As measured, ZrAl3 (phase not stated) has a work function of 3.31 eV (1400 K, approximate). The (112) surface of ZrAl3 (space group I4/mmm) (outer planes as cut: AlZr/Al2/AlZr/Al2 at depths of 0.0/0.7/1.4/2.1 Å, axes: 4.0 × 4.0 × 17.3 Å) was studied in r²SCAN+rVV10//rev-vdW-DF2 (remark: not checked against measurements), where its work function equals 4.22 eV.